V_O in amorphous In-Ga-Zn-O (In:Ga:Zn = 2:3:1 at. ratio), 32 electron-trapping sites sampled, Fermi level at the CBM; HSE (remark: a learned potential made the glass; not checked against measurements); proportion of sites with equilibrium charge state +2: 62 %; proportion of sites with equilibrium charge state 0: 38 %